formula, space group, system, theory, remark, strain energy E_s [meV/atom]
Cu₄BaAs₂, "Cmmm, No. 65", ε_biax = +1.2% in the (100) plane, PBEsol, doubtful, 2.388